HSEsol+SOC gives the orthorhombic Ga2STe2(100) surface (space group Imm2, orthorhombic) (film 10.3 angstroms in thickness) (remark: doubtful: it includes the strain energy of another functional's geometry) a surface energy per unit area of 0.37 J m⁻².
GGA-PBEsol predicts that the (001) surface of GaVO4 (space group C2/m) (18.6 Å film) has a surface energy per unit area of 0.38 J m⁻².
MACE-MPA-0 (machine-learned potential) predicts that the trigonal Co-Pd-Ni compound Co3PdNi2(11-20) surface (space group P3m1, trigonal) (film 3.8 angstroms in thickness) has a surface energy per unit area of 2.12 J m⁻².
AM05 predicts that the trigonal Ni-Au-In-Bi compound Ni3AuInBi(11-20) surface (space group P3m1, trigonal) (film 6.6 angstroms in thickness) (remark: doubtful: it includes the strain energy of another functional's geometry) has a surface energy per unit area of 1.14 J m⁻².
GGA-PBEsol predicts that the tetragonal Nb-V-Pd compound Nb6VPd(100) surface (space group I4/mmm, tetragonal) (film 6.9 angstroms in thickness) has a surface energy per unit area of 2.38 J m⁻².
r²SCAN gives the tetragonal Fe-Rh-Pd compound Fe4RhPd4(110) surface (space group I4/mmm, tetragonal) (film 11.2 angstroms in thickness) a surface energy per unit area of 2.08 J m⁻².
HSE gives the tetragonal Nb-Pt-Al compound NbPt3Al2(101) surface (space group P4/mmm, tetragonal) (film 10.9 angstroms in thickness) (remark: doubtful: it includes the strain energy of another functional's geometry) a surface energy per unit area of 2.03 J m⁻².
optB88-vdW gives the (111) surface plane of cubic hafnium zirconium nitride (Hf6Zr2N) (space group Fm-3m, cubic) (film 15.4 angstroms in thickness) (remark: doubtful: it includes the strain energy of another functional's geometry) a surface energy per unit area of 1.96 J m⁻².